At the MACE-MPA-0 (machine-learned potential) level, the neutral point defect Cu_i in β-germanium(IV) nitride (Ge-rich limit, 28-atom supercell) shows a formation energy of 2.14 eV. At the rev-vdW-DF2 level, the neutral point defect V_Se (next to 3 Ge and 3 Sb) in a sheet of Ge2Sb2Se5 (pure-element reservoirs, 36-atom supercell) shows a formation energy of 2.05 eV. At the DFT-LDA level, the neutral point defect V_Ga in tetragonal AlGaP2 (P-4m2, #115) (pure-element reservoirs, 32-atom supercell) (remark: doubtful: it includes the strain energy of another functional's geometry) shows a formation energy of 4.75 eV. At the PBE+D3(BJ) level, the neutral point defect V_P (site 2 of 2) in rhombohedral AsIn2P (R3m, #160) (pure-element reservoirs, 32-atom supercell) (remark: doubtful: it includes the strain energy of another functional's geometry) shows a formation energy of 2.39 eV. According to GGA-PBEsol, a neutral Te vacancy (next to 3 Nb) in NbWTe4 (P-6m2) (24-atom cell, from the pure elements) (remark: doubtful: it includes the strain energy of another functional's geometry) has a formation energy of 2.03 eV. At the MACE-MPA-0+D3(BJ) (machine-learned potential) level, a neutral Zn vacancy (site 2 of 5) in Zn5S2Te3 (Cm) (30-atom cell, from the pure elements) shows a formation energy of 1.55 eV. At the GGA-PBE level, the neutral point defect V_P (site 4 of 6) in triclinic ruthenium tetraphosphide (P-rich limit, 30-atom supercell) shows a formation energy of 3.17 eV. According to GGA-PBE, the neutral point defect V_O (site 4 of 6) in trigonal MgO6Zn5 (P3m1, #156) (pure-element reservoirs, 36-atom supercell) (remark: doubtful: it includes the strain energy of another functional's geometry) has a formation energy of 3.36 eV. At the DFT-LDA level, the neutral point defect V_Se (site 4 of 4) in trigonal PtSe8Sn3 (P-3m1, #164) (pure-element reservoirs, 36-atom supercell) (remark: doubtful: it includes the strain energy of another functional's geometry) shows a formation energy of 1.23 eV. According to PET-MAD-S 1.6 (machine-learned potential), the neutral point defect V_Te in rhombohedral CdSnTe2 (R-3m, #166) (pure-element reservoirs, 28-atom supercell) has a formation energy of 1.71 eV. According to r²SCAN, a neutral Ni-on-Co antisite in CoNiGe2 (Pmn21) (32-atom cell, from the pure elements) (remark: doubtful: it includes the strain energy of another functional's geometry) has a formation energy of -0.42 eV. According to PBE+D3(BJ), the neutral point defect V_Ga in rhombohedral GaInTe2 (R-3m, #166) (pure-element reservoirs, 28-atom supercell) (remark: doubtful: it includes the strain energy of another functional's geometry) has a formation energy of 0.05 eV. At the GGA-PBE level, a neutral S interstitial in Ni3S4 (Fd-3m) (28-atom cell, S-rich) shows a formation energy of 2.57 eV. At the DFT-LDA level, the neutral point defect V_Cr in hexagonal CrMoTe4 (P-6m2, #187) (pure-element reservoirs, 24-atom supercell) (remark: doubtful: it includes the strain energy of another functional's geometry) shows a formation energy of 1.51 eV. At the GGA-PBEsol level, a neutral Nb-on-Sn antisite in Nb2CSn MAX phase (P63/mmc) (32-atom cell, from the pure elements) shows a formation energy of 1.05 eV. At the GGA-PBE level, the neutral point defect V_Mg (site 2 of 2) in trigonal CdMg2S6Zn3 (P3m1, #156) (pure-element reservoirs, 36-atom supercell) shows a formation energy of 5.64 eV. According to DFT-LDA, the neutral point defect V_Cr in orthorhombic chromium monoboride (Cr-rich limit, 24-atom supercell) (remark: doubtful: it includes the strain energy of another functional's geometry) has a formation energy of 2.92 eV. According to GGA-PBEsol, the neutral point defect V_Mn in rhombohedral manganese monosulfide (MnS) (R-3m, #166) (S-rich limit, 28-atom supercell) (remark: doubtful) has a formation energy of -0.52 eV. At the MACE-MPA-0 (machine-learned potential) level, the neutral point defect V_Al in rhombohedral Al2B6Ru (R-3m, #166) (pure-element reservoirs, 36-atom supercell) shows a formation energy of -0.22 eV. At the DFT-LDA level, the neutral point defect Sn_Pb in tetragonal PbSe2Sn (P4/nmm, #129) (pure-element reservoirs, 32-atom supercell) (remark: doubtful) shows a formation energy of 0.25 eV. At the GGA-PBE level, a neutral Zn vacancy in CuZn2InSe4 (I-42m) (32-atom cell, from the pure elements) (remark: doubtful: it includes the strain energy of another functional's geometry) shows a formation energy of 1.63 eV. According to SevenNet-l3i5 (machine-learned potential), the neutral point defect V_P (site 1 of 2) in orthorhombic Al4AsP3 (Amm2, #38) (pure-element reservoirs, 32-atom supercell) has a formation energy of 3.90 eV. At the r²SCAN level, the neutral point defect V_Ge (next to 3 Si and 1 Sn) in monoclinic Ge3Si5Sn4 (Cm, #8) (pure-element reservoirs, 36-atom supercell) (remark: doubtful: it includes the strain energy of another functional's geometry) shows a formation energy of 1.90 eV. According to SevenNet-0 (machine-learned potential), the neutral point defect Cd_Zn (site 3 of 4) in trigonal Cd2S3SeZn2 (P3m1, #156) (pure-element reservoirs, 48-atom supercell) has a formation energy of 0.20 eV. According to SevenNet-0 (machine-learned potential), the neutral point defect Al_i in triclinic Al10As4PSb5 (P1, #1) (pure-element reservoirs, 40-atom supercell) has a formation energy of 1.47 eV. According to PET-MAD-S 1.6 (machine-learned potential), the neutral point defect Sn_Ge in cubic GeSn (F-43m, #216) (Sn-rich limit, 32-atom supercell) has a formation energy of 0.15 eV. According to r²SCAN, the neutral point defect Sn_Li in cubic LiPd2Sn (Fm-3m, #225) (pure-element reservoirs, 32-atom supercell) has a formation energy of 1.50 eV. According to PBE+D4, the neutral point defect Sb_Bi (site 3 of 4) in trigonal Bi4Sb2SeTe5 (P3m1, #156) (pure-element reservoirs, 36-atom supercell) (remark: doubtful: it includes the strain energy of another functional's geometry) has a formation energy of 0.31 eV. According to PET-OMAD-S+D3(BJ) (machine-learned potential), the neutral point defect Cu_i in monoclinic AgCu7O4 (P2/m, #10) (pure-element reservoirs, 24-atom supercell) has a formation energy of 1.09 eV. At the SevenNet-0 (machine-learned potential) level, the neutral point defect Co_Pd in rhombohedral Co3PdSi4 (R3, #146) (pure-element reservoirs, 32-atom supercell) shows a formation energy of -0.50 eV. At the PET-OMat-S (machine-learned potential) level, a neutral In-on-Al antisite in ScInAlN3 (P3m1) (24-atom cell, from the pure elements) shows a formation energy of 3.25 eV. At the PET-OMAD-S (machine-learned potential) level, the neutral point defect S_Se in triclinic Pb4S2SeTe (P-1, #2) (pure-element reservoirs, 32-atom supercell) shows a formation energy of 0.03 eV.